Simulation summary

L12 NbRu$_3$ [Pm$\bar{3}$m], +1.2% uniaxial strain along [110] by PBEsol+DMFT → maximum long-time d-shell magnetic moment in the paramagnetic phase 0.165 μB, largest instantaneous d-shell magnetic moment 1.704 μB, quasiparticle mass renormalization 1.217
Ca$_2$ScBiO$_6$ [Fm$\bar{3}$m] by DFT-PBEsol → ΔH$_f$ -2.37 eV per atom
TiZr$_2$C$_2$ [Immm] by DFT-HSE06 → bulk modulus B 177 GPa
Zr$_4$NO [I4$_1$md], -1% uniaxial strain along [001] by DFT-r2SCAN (remark: doubtful: the average over energy may be far from the value at the Fermi level itself, and can even change the other way) → D(E) averaged from about 0.4 eV below to about 0.4 eV above E$_F$ 0.452 states/eV per atom